DFT results

With r2SCAN+rVV10, we obtain for a 2-atom Cu cluster on Ru(0001), with a full layer of H in fcc hollows (lowest form found, unreacted with the surface) (remark: this method missed its lab check; rests on an intact structure that is metastable against reacting with the surface) an energy gain per atom on clustering of isolated adatoms (positive if clustering is favorable) of 0.18 eV, an E_(N−1) + E$_{1}$ − E$_{N}$ (adsorbed clusters and isolated adatom) of 0.36 eV, an energy per atom above the bulk-metal reference of 1.14 eV and a binding energy per atom relative to free atoms (positive = bound) of 2.99 eV.
With ωB97X-D3(BJ), we obtain for gaseous SeCl(OEt)⁺ (doublet, cation of: chloro(ethoxo)selenium) an E$_{ZPE}$ of 1.971 eV.